First-principles data

2×1-reconstructed clean Si(001), reaction AsH3(g) → AsH2* + H* (dissociative adsorption) at the two atoms of one dimer (bare Si and bare Si), A = 2.36 nm² per surface cell by HSE06-D3(BJ)//r2SCAN+rVV10 (remark: not checked against measurements) -> adsorption energy before reaction (negative if bound) -1.20 eV, reaction energy (from the separated reactants to the product) -2.60 eV